compound & space group & system & method & result \\
\hline
Ba$_2$HfS$_4$ & I4/mmm & gap: HSE06, wavelength: 589, thickness: 500 & r²SCAN with spin-orbit coupling, by independent particles and with the shift to HSE06's gap & polarization anisotropy of the absorption onset with spin-orbit coupling 0.87 eV; maximum theoretical photovoltaic efficiency of a 500 nm thick absorber layer including spin-orbit coupling 18.9 %; independent-particle electronic dielectric constant ε$_∞$ with SOC 6.07 \\
BiC$_2$LiO$_6$ & R$\bar{3}$ & gap: HSE06, wavelength: 589, thickness: 500 & r²SCAN with spin-orbit coupling, by independent particles and with the shift to HSE06's gap & polarization anisotropy of the absorption onset with spin-orbit coupling 0.00 eV; α$_{SOC}$(589 nm) 0.00 per μm; independent-particle electronic dielectric constant ε$_∞$ with SOC 3.84; constringence including spin-orbit effects 21.5 \\